a near-interface N dangling bond back-bonded to two Si for Si3N4 on Si(001) (1.6 Å into the amorphous Si3N4 from interface 1, total charge +1, reaction: among the atoms of N-H + H on an anion, a step that breaks Si-Si, N-H and N-H and forms Si-N, Si-H and N-H) was studied in HSE06 (remark: one path at one site in one model; a more direct path may be much lower; more than one step, with one saddle converged; not checked against measurements), where its barrier for the forward reaction equals 3.86 eV and its reverse reaction barrier equals 4.36 eV. Within transition-state theory on RPBE with r2SCAN+rVV10's prefactor, a single Cu atom adsorbed on Cu(100) (remark: the same calculation in r2SCAN+rVV10 missed its lab check on barriers) is found to have a hopping rate per path in the easiest direction at 25 °C of 7600 s⁻¹, a hopping rate per path in the easiest direction at 100 °C of 420000 s⁻¹, a hopping rate per path in the easiest direction at 250 °C of 4.1e+07 s⁻¹ and a hopping rate per path in the easiest direction at 400 °C of 5.2e+08 s⁻¹. the gas-phase dissociative ionization e⁻ + Ta(NtBu)(NEt2)3 → Ta(NEt2)3 + NtBu⁺ (rearranged) + 2 e⁻ was studied in ωB97M-V//ωB97X-D3(BJ) (remark: not checked against measurements), where its 0 K thermochemical threshold energy equals 12.22 eV. Within LAK on r2SCAN geometries, an O atom (bonded to 4 In; 3.35 Å from the defect) at an O vacancy holding one H (charge -1; as H on metal; the missing O was bonded to 3 In; nearest metals In at 2.1 Å, In at 2.2 Å, In at 2.3 Å, In at 2.6 Å and In at 3.6 Å) in amorphous In-Ga-Zn oxide (In:Ga:Zn = 10:1:1) (remark: such values missed their lab check; a learned potential made the glass; it may ionize in a larger cell; metals trap two of the electrons, and in HSE06 such forms are almost never as stable as charge +1) is found to have an electric quadrupole coupling constant C_Q of the O-17 nucleus of 1.02 MHz. AlClF(a) → AlCl(a) + F(a) on the Al-terminated (110) face of Al3Ta was studied in harmonic transition-state theory on r2SCAN+rVV10//rev-vdW-DF2 (remark: the same calculation in rev-vdW-DF2 missed its lab check on barriers), where its log10 of the rate constant of the forward reaction in s⁻¹ at 200 °C equals 4.7, its log10 of the rate constant of the forward reaction in s⁻¹ at 300 °C equals 6.3, its log10 of the rate constant of the forward reaction in s⁻¹ at 400 °C equals 7.4 and its log10 of the reverse rate coefficient in s⁻¹ per surface site at 300 °C, for unit coverages of the reacting species equals 13.1. Within transition-state theory on optB88-vdW//r2SCAN+rVV10 (no better than guessing on published processes), the initial uptake of RuO4 after the inhibitor trimethoxy(phenyl)silane (100 Pa; a full layer wherever it stays) on adsorbate-free TiN(100) versus a-Si3N4 with coverages of 4.3 NH2 nm⁻² and 4.3 NH nm⁻² (at 10 Pa precursor) (remark: r2SCAN+rVV10 missed its lab check on sticking probabilities; first steps on ideal surfaces, not a film's selectivity; one patch of a glass that a learned potential made; the slab has a lower form; this approach missed its lab check on selectivity; uptake on TiN(100) may be too high) is found to have a log10(rate on TiN(100) / rate on Si3N4) at 150 °C of 7.9 and a log10(rate on TiN(100) / rate on Si3N4) at 250 °C of 7.3. Within HSE06, interstitial sulfur embedded within a suspended 2H-phase MoS2 monolayer subjected to 2% equibiaxial compression is found to have a thermodynamically stable charge state with the Fermi level at mid-gap of 0.00 e, a most positive stable charge state of 1 e and a most negative stable charge state of -1 e. Methoxo(methyl)bis(methylcyclopentadienyl)hafnium adsorbed on a full inhibitor layer of trimethoxy(propyl)silane (bound by Si(nPr)(OMe)3 + H* → SiC5H13O2* + CH4O; 2.8 per nm²), less one molecule per cell, on a-SiO2 (4.1 OH/nm²) (1.45 nm² surface unit cell, gas-phase pressure of 10 Pa) was studied in transition-state theory on rev-vdW-DF2//r2SCAN+rVV10 (remark: not checked against measurements; one patch of a glass that a learned potential made; the slab has a lower form; with estimated vibrations), where its log10 of the equilibrium fractional coverage by the intact molecule at 250 °C, ignoring reactions equals -8.3. the gas-phase reaction WCl4(NH2)2 → WCl4(NH2) + NH2 was studied in PBE0-D3(BJ), where its initial-state W-N bond length for the ligand that is lost equals 1.957 Å, its overall Wiberg-Mayer bond order between the leaving ligand and the rest of the complex equals 1.14, its relaxed stretching force constant of the bond being broken equals 380 N/m, its Bader charge of the leaving ligand in the reactant equals -0.33 e and its electronic bond dissociation energy without fragment relaxation equals 306 kJ/mol. Within ωB97M-V//ωB97X-D3(BJ), gaseous Ir(allyl)⁻ (anion of: (allyl)iridium) is found to have a 2S+1 (ground state) of 2. F_O in amorphous In-Zn oxide (In:Zn = 2:1) (net charge +1, threefold-coordinated fluoride, F–In distances 2.16, 2.27, 2.40 Å) was studied in r2SCAN (remark: a learned potential made the glass), where its highest harmonic vibrational frequency of the defect atoms (host fixed) equals 367 cm⁻¹ and its Bader charge on that F atom equals -0.80 e. O-vacancy defect near the interface of an amorphous HfO2 film on amorphous InGaZn4O7 (at a depth of 0.9 Å in amorphous InGaZn4O7 from interface 2) was studied in TASK (remark: one site in one model; the glass itself may hold the carrier; a nearby site is lower; a lower state of another sort isn't counted; a lower structure may be missing; the same calculation in HSE06 missed its lab check), where its trap energy ET − EV for the +2/+1 transition, with respect to the a-InGaZn4O7 valence band equals 0.42 eV.